DFT results

* biaxially strained H-covered Si(001)-(2×1), ε = +3.0%, reaction PH3(g) + H* → PH2* + H2(g) (exchange with a surface group; the two bonds swap partners) at a surface Si atom, 2.51 nm² cell: RPBE//r2SCAN+rVV10 (remark: not checked against measurements) adsorption energy prior to reaction, negative for binding 0.19 eV, reaction energy from separated reactants to separated products -0.06 eV, reaction energy to the adsorbed product state, referenced to the separated reactants, before desorption -0.06 eV, desorption energy E_des (gaseous product) -0.01 eV
* α-cristobalite SiO2(101) with 4.9 single silanols per nm², reaction O-H* + SiHCl3 → O-SiHCl2* + HCl (first ligand exchange), 1.63 nm² cell: r2SCAN+rVV10 (remark: not checked against measurements) adsorption energy prior to reaction, negative for binding -0.42 eV, reaction energy from separated reactants to separated products -0.40 eV, reaction energy to the adsorbed product state, referenced to the separated reactants, before desorption -0.81 eV, desorption energy E_des (gaseous product) 0.41 eV